Computed values

Ga3P2As(0 1 0) slab (No. 44), film thickness 17.5 Å by r2SCAN meta-GGA => electron affinity 4.20 eV